DFT results

Task: estimate the EAM (force field) result for the (1 0 0) facet of tetragonal CuAgMg4 [I422, #97] (13.0 Å thin film).
Answer: surface energy σ 0.6 J m⁻²

Task: estimate the HSE06 result for Ge_As (site 4 of 4) in orthorhombic Ga7PAs4Sb2 [Imm2, #44] (1-in-8 replacement).
Answer: computed widest band gap in the vicinity of the Fermi level 0.800 eV and computed E_LUMO − E_HOMO 0.000 eV

Q: What does r2SCAN give for rhombohedral Co6W7 [R-3m, #166]?
A: The electronic density of states near the Fermi level (within about 0.4 eV) is 0.812 states/eV per atom.

Task: estimate the PBEsol result for a neutral Te vacancy in a sheet of TeSe2 (36-atom cell) (remark: doubtful).
Answer: workfunction 5.6 eV

Q: What does HISS give for sanmartinite (WZnO4)?
A: The computed widest band gap in the vicinity of the Fermi level is 5.130 eV and the computed E_LUMO − E_HOMO is 5.130 eV.

Q: What does PBEsol give for Va_Sn⁰ in hexagonal Sn3Y2La3 [P6_3/mcm, #193] (32 atoms per supercell, pure elements as reference)?
A: The defect formation energy is 3.2 eV.

Task: estimate the HSE06 result for the (0001) facet of trigonal In2Te [P-3m1, #164] (5.5 Å thin film).
Answer: EA 3.3 eV

Q: What does LDA give for the (1 1 0) facet of monoclinic FeRuP4 [P2/m, #10] (12.2 Å thin film) (remark: doubtful: it includes the strain energy of another functional's geometry)?
A: The surface energy σ is 1.8 J m⁻².

Task: estimate the PET-MAD-S 1.6 (machine-learned potential) result for the (100) surface of Fr4OCl2 [I4/mmm] (11.6 Å film).
Answer: surface energy σ 0.1 J m⁻²

Q: What does LDA give for the (1 0 0) facet of orthorhombic Ni2Nb [Cmcm, #63] (7.8 Å thin film)?
A: The electronic density of states near the Fermi level (within about 0.2 eV) is 1.107 states/eV per atom.

Q: What does rVV10 give for La_U in cubic InNi2U [Fm-3m, #225] (1-in-8 replacement)?
A: The electronic density of states near the Fermi level (within about 0.4 eV) is 1.474 states/eV per atom, the electron spin polarization in an energy window around EF is 35.99 %, the total spin magnetic moment of the cell is 8.77 μ_B and the largest single-site spin moment (m_max) is 1.277 μ_B.

Q: What does r2SCAN give for the (1 0 1) facet of tetragonal Fe8Si [I4/mmm, #139] (9.3 Å thin film) (remark: doubtful: this method may have relaxed the cell to another structure than the given one)?
A: The electronic density of states near the Fermi level (within about 0.2 eV) is 0.597 states/eV per atom.

Q: What does PET-OMAD-S (machine-learned potential) give for the (110) surface of LaTa2Ru3 [P4/mmm] (6.6 Å film)?
A: The surface energy σ is 2.0 J m⁻².

Q: What does PET-OMat-S+D3(BJ) (machine-learned potential) give for the (1 1 0) facet of cubic SnSSe [F-43m, #216] (9.4 Å thin film)?
A: The surface energy σ is 0.6 J m⁻².

Task: estimate the rVV10 result for tetragonal NbTiSe [P4/nmm, #129].
Answer: average volume per atom 19 Å³ per atom

Q: What does PBEsol give for a (100) film of YZnGa3 (about 8 Å thick, with Al for the outermost Ga)?
A: The average nearest-neighbor distance ⟨dNN⟩ is 2.619 angstrom, the vertical distance between the top and bottom atoms is 6.894 angstrom and the first-neighbor distance from a substitutional site to the film's host atoms is 2.484 angstrom.

Task: estimate the LDA result for Ag_Cu in hexagonal SnCuBa [P-6m2, #187] (1-in-8 replacement) (remark: doubtful: it includes the strain energy of another functional's geometry).
Answer: substitution energy -0.3 eV

Q: What does MGGAC give for monoclinic BiAuSr2O6 [C2/m, #12]?
A: The computed widest band gap in the vicinity of the Fermi level is 2.319 eV and the computed E_LUMO − E_HOMO is 2.319 eV.

Q: What does PBEsol give for Va_Cl⁰ (site 2 of 2) in monoclinic Rb4HCl2Br [P2/m, #10] (32 atoms per supercell, pure elements as reference)?
A: The defect formation energy is 4.3 eV.

Q: What does r2SCAN give for the (10-11) facet of rhombohedral Mn6Nb7 [R-3m, #166] (12.6 Å thin film)?
A: The workfunction is 4.1 eV.

Task: estimate the HSE12s result for Ga_Pb in hexagonal Pb3Ca5 [P6_3/mcm, #193] (1-in-12 replacement).
Answer: electronic density of states near the Fermi level (within about 0.4 eV) 0.470 states/eV per atom

Q: What does PBEsol give for the (10-11) surface of Zr2N2Se [P63/mmc] (6.1 Å film)?
A: The IP is 5.8 eV.

Q: What does PBEsol+DMFT give for As_S (site 4 of 4) in trigonal Sn3VS4Te4 [P3m1, #156] (1-in-12 replacement) (remark: doubtful: the cells may differ in a second way, such as a distortion that only some of them made, so their differences needn't come from the stated change)?
A: The max. long-lived d moment (PM state) is 1.306 μ_B and the maximum short-time (τ = 0) d-shell moment is 2.201 μ_B.

Task: estimate the r²SCAN+rVV10 result for half-Heusler NiTiGe [F-43m, #216].
Answer: ΔEf -0.8 eV per atom